Simulation summary

The reaction Ru(tmm)(CO)3 → Ru(tmm)(CO)2* + CO* (Ru(tmm)(CO)3 = tricarbonyl(trimethylenemethane)ruthenium) at a full inhibitor layer of benzaldehyde (bound by benzaldehyde → C7H5O* + ½ H2; 2.5 per nm²) on bare ruthenium(0001) (1.57 nm² surface unit cell) was studied in rev-vdW-DF2//r²SCAN+rVV10 (remark: not checked against measurements; a spectator ligand has slipped on or left its metal; other bonds change too; the inhibitors move aside, over an unknown barrier), where its reaction energy (from the separated reactants to the adsorbed products) equals 0.68 eV.

BN(CH₃)₂* dissociation to N(CH₃)₂* + B* at the (110) surface of molybdenum was studied in r²SCAN+rVV10//rev-vdW-DF2 (remark: not checked against measurements), where its reaction energy (each species adsorbed separately) equals 0.39 eV.